{"compound": "monolayer MoS2 with 11.5 O per nm² adsorbed", "system": "reaction H2O(g) → O(surface) + H2(g), 1.40 nm² slab cell", "method": "HSE06//r2SCAN+rVV10", "remark": "not checked against measurements; a rebuilt layer, which a real surface needn't reach", "coverage-averaged reaction energy, 0 → this coverage [eV]": 1.64}
{"compound": "a bilayer of WSSe (S-W-Se from the bottom) on WSSe (Se-W-S from the bottom) sliding from AbA BcB to AbA CaC stacking", "system": "sites lettered from the bottom, anions in capitals", "method": "DFT-LDA", "remark": "not checked against measurements", "2D elastic coefficient C11 for an individual layer [N/m]": 145.8, "2D elastic coefficient C12 for an individual layer [N/m]": 27.4}
{"compound": "Ru in place of one Si atom 2.3 Å below the Mo/Si-terminated tetragonal MoSi2(110) surface", "method": "rev-vdW-DF2", "remark": "this method missed its lab check on pure metals", "energy to replace one silicon atom with ruthenium using the elemental solids as reservoirs [eV]": 2.33, "impurity segregation energy, E(this site) − E(same site type 4.5 Å deep) [eV]": -0.79}
{"compound": "clean RuAl(110) surface", "system": "O atom (bonded to S, and to Ru of the surface) of intact adsorbed SOCl2, surface concentration Γ = 1.00 nm⁻²", "method": "r2SCAN ΔSCF on r2SCAN+rVV10 geometries", "remark": "its lab check passed, but had no case like this; partly dissociated, with a bond stretched by over 18%; at best metastable, as a reacted form is lower", "O 1s binding energy (referenced to the Fermi level, calibrated to one measured line) [eV]": 530.85}
{"compound": "α-quartz SiO2(0001) with 9.7 geminal silanols per nm²", "system": "etch step (*O)2SiF2 + SF4(g) → (*O)SiF3 + *OSF3 (SF4 breaking the Si-O back bond), 1.44 nm² cell", "method": "r2SCAN+rVV10", "remark": "this method missed its lab check on barriers", "activation barrier relative to the adsorbed reactants [eV]": 2.21, "transition state energy ETS referenced to the free reactants [eV]": 1.64, "reverse activation energy [eV]": 0.32}
{"compound": "gas-phase ion-pair formation e⁻ + ZnMe(hfac) → ZnMe⁺ + hfac⁻ + e⁻", "system": "hfac: hexafluoroacetylacetonato", "method": "PBE0-D3(BJ)//ωB97X-D3(BJ)", "remark": "not checked against measurements", "minimum energy thermochemically required for the reaction at 0 K [eV]": 7.69}
{"compound": "Ni/Si-terminated NiSi(111) with an adlayer of C atoms", "system": "slab cell with a surface area of 1.16 nm²", "method": "RPBE//rev-vdW-DF2", "remark": "not checked against measurements; lies above a mixture of thinner and denser layers in rev-vdW-DF2", "adlayer formation energy per adsorbate at 3.5/nm², with gaseous CH4 and H2 as reference states [eV]": 2.37}
{"compound": "gas-phase dissociation Mo(OMe)3⁺ → Mo(OMe)2 + OCH3⁺ (rearranged)", "method": "ωB97M-V//ωB97X-D3(BJ)", "remark": "not checked against measurements; a ground state's spin is unsure", "0 K dissociation energy [eV]": 4.58}
{"compound": "gaseous MoSCl⁺", "system": "triplet, cation of: chlorosulfidomolybdenum", "method": "ωB97M-V//ωB97X-D3(BJ)", "remark": "the singlet is spin-contaminated, so the true gap is probably about twice this", "singlet–triplet electronic energy gap (ES − ET) [eV]": 0.38}
{"compound": "bare Al(111) following sulfur adsorption, 3.6 × 10¹⁴ cm⁻² S added", "system": "0.83 nm² slab cell", "method": "rev-vdW-DF2//r2SCAN+rVV10", "remark": "r2SCAN+rVV10 missed its lab check on level shifts", "Φ [eV]": 4.65, "work function change upon surface modification [eV]": 0.41}
{"compound": "clean Ru(0001) surface", "system": "reaction Ru(EtCp)2 → C14H17Ru* + H* (by C-H scission; Ru(EtCp)2 = bis(ethylcyclopentadienyl)ruthenium) at a full inhibitor layer of ethanol (bound by EtOH → C2H5O* + ½ H2; 5.7 per nm²), in-plane cell area 1.57 nm²", "method": "optB88-vdW//r2SCAN+rVV10", "remark": "not checked against measurements; the inhibitors move aside, over an unknown barrier", "ΔETS (vs. separated reactants) [eV]": 0.88, "activation energy from the adsorbed state [eV]": 1.74, "change in transition-state energy due to the inhibitor (inhibited − uninhibited, most favorable site on each) [eV]": 2.56, "reaction energy with the products still adsorbed, referenced to the separated reactants [eV]": 0.04}
{"compound": "4H-SiC", "space_group": "P63mc, no. 186", "system": "Ni_Si center, 4H polytype, charge -1, spin 3/2, on the hexagonal site of Si, about C3v symmetry, nucleus: Ni with 4 C at 1.97 to 1.99 Å, part of the defect and with the most spin", "method": "PBEsol on HSE06 geometries", "remark": "transition-metal guests' couplings missed their lab check; much of the isotropic part may be the PAW potential's error; the orbital term is left out, and may be large", "⁶¹Ni isotropic hyperfine coupling constant a_iso [MHz]": 20.3}
{"compound": "amorphous HfO2 with 6.7 OH per nm²", "system": "reaction C4H10O3P* + H* → C4H10 + HO3P* at a full inhibitor layer of butylphosphonic acid (bound by BuPO3H2 + OH* → PC4H10O3* + H2O; 3.3 per nm²), 1.19 nm² cell", "method": "transition-state theory on r2SCAN+rVV10", "remark": "this method missed its lab check on layers' densities and losses; one patch of a glass that a learned potential made; other bonds change too; the loss may only thin the layer; with estimated vibrations", "log10 of net reaction events per site per second at 150 °C, disregarding competing reactions": -28.1, "log10 of net reaction events per site per second at 250 °C, disregarding competing reactions": -20.1, "log10 of net reaction events per site per second at 350 °C, disregarding competing reactions": -14.6, "log10 of net reaction events per site per second at 450 °C, disregarding competing reactions": -10.7}
{"compound": "bare β-Ga2O3 (010) surface", "system": "O atom (in C5H7O2; bonded to C, and to Ga of the surface; one of 2 alike) of reacted acetylacetone (enol) (split into C5H7O2 (on Ga) and H (on O)), surface concentration Γ = 0.73 nm⁻²", "method": "PBEsol ΔSCF on r2SCAN+rVV10 geometries", "remark": "its lab check passed, but had no case like this; the surface is metastable, as it has a lower form; other products may be lower", "binding energy Eb of the oxygen 1s level with respect to the vacuum level of the surface without adsorbates (calibrated to one measured line) [eV]": 538.33, "ΔBE(O 1s) vs. the substrate peak [eV]": 1.90}
{"compound": "a-La2O3 on a-SiO2", "system": "Si atom (bonded to 4 O at 1.58 to 1.68 Å; 0.1 Å into the amorphous La2O3 from the interface) in a stack", "method": "HSE06 ΔSCF", "remark": "atoms' shifts narrowly missed their lab check; one small model of the interface; the frozen core made Si's shifts 12% too large in test molecules; includes this model's interface dipole", "core-level shift (CLS) of Si 2p from its mean binding energy at interior sites of the amorphous SiO2 [eV]": -2.31}
{"compound": "TaN(10-11) surface reaction CHCCH* → CHCC* + H* (ε phase, N-terminated slab)", "method": "rev-vdW-DF2", "remark": "this method missed its lab check", "energy barrier for the surface reaction from the adsorbed initial state [eV]": 0.91}
{"compound": "cubic diamond (C)", "system": "Ga_C center, N↑ − N↓ equivalent to 1 μB at q = 0 and 0 μB at q = -1", "method": "HISS", "remark": "such values missed their lab check", "0 K emission peak width (FWHM) for capture of a CBM electron by the 0 charge state [eV]": 0.39, "emission FWHM at 0 K for hole capture in charge state -1 [eV]": 0.35}
{"compound": "H–Mn pair (neutral atoms, isolated)", "system": "lowest electronic state found, unrestricted calculation", "method": "scalar-relativistic r2SCAN", "⟨S**2⟩ at r = 0.6 Å": 6.02, "⟨S**2⟩ at r = 0.7 Å": 6.02, "⟨S**2⟩ at r = 0.8 Å": 6.03, "⟨S**2⟩ at r = 0.9 Å": 6.03, "⟨S**2⟩ at r = 1 Å": 6.06, "⟨S**2⟩ at r = 1.1 Å": 6.09}
{"compound": "clean (101) surface of anatase TiO2", "system": "etch step Cl2(g) → Cl (on 1 O) + Cl (on 1 Ti) (Cl2 breaking its Cl-Cl bond), 1.16 nm² slab cell", "method": "ωB97M-V//r2SCAN+rVV10", "remark": "not checked against measurements", "adsorption energy before reaction (negative if bound) [eV]": -0.44, "ΔE_rxn (separated reactants → product) [eV]": -0.03}
{"compound": "GaAs", "space_group": "F-43m, no. 216", "system": "ordered alloy with zinc at a site fraction x = 1/8 on the gallium sublattice, charge-neutral Ga7ZnAs8 cell with F-43m symmetry, sheared on the (111) plane in the [11-2] direction, remaining stresses relaxed to zero", "method": "r²SCAN", "relative volume change at 1.4% shear strain [%]": 0.0, "relative volume change at 3.5% shear strain [%]": 0.0, "relative volume change at 7% shear strain [%]": -0.1, "relative volume change at 10.5% shear strain [%]": -0.2, "relative volume change at 14% shear strain [%]": -0.4, "relative volume change at 17.5% shear strain [%]": -0.6}
{"compound": "BN", "space_group": "F-43m", "system": "C on B's site, charge +1, no free-carrier scattering, 1e20 defects/cm³", "method": "r2SCAN + T-matrix and Boltzmann transport", "remark": "this method missed its lab check on dopants that give free carriers; the defect's scattering is probably a little low", "lattice thermal conductivity κL at 200 K [W m-1 K-1]": 1540, "lattice thermal conductivity κL at 400 K [W m-1 K-1]": 566, "lattice thermal conductivity κL at 600 K [W m-1 K-1]": 400}
{"compound": "gas-phase oxidative insertion of Ru(tmm)(CO)2 into Si2H6 to form Ru(SiH3)2(tmm)(CO)2", "system": "tmm: trimethylenemethane", "method": "ωB97X-D3(BJ)", "remark": "the bond is only partly broken in the product", "internuclear distance R(Si–Si) of the broken bond in the product structure [Å]": 2.75, "MBO of the cleaved Si–Si bond in the product": 0.32, "new Ru–Si bond length in the product [Å]": 2.44, "Hirshfeld partial charge on Ru in the reaction product [e]": 0.26}
{"compound": "substitutional N on the O site in amorphous In-Zn-O (In:Zn = 1:1)", "system": "O site originally coordinated by two Zn (1.87, 1.95 Å) and one In (2.03 Å), Fermi level at the CBM, referenced to ½N2 and ½O2", "method": "HSE06 (relaxed in HSE06)", "remark": "a learned potential made the glass; not checked against measurements, and a related check on crystals missed; one site in one model", "formation energy of the defect in the +1 charge state [eV]": 4.95, "formation energy of the defect in the 0 charge state [eV]": 4.40}
{"compound": "CH3F adsorbed on Pt(111)", "method": "detailed balance with unit sticking on rev-vdW-DF2", "remark": "this method missed its lab check on binding energies", "base-10 logarithm of the desorption rate constant in s⁻¹ at 200 °C": 12.2, "base-10 logarithm of the desorption rate constant in s⁻¹ at 300 °C": 12.4, "base-10 logarithm of the desorption rate constant in s⁻¹ at 400 °C": 12.6}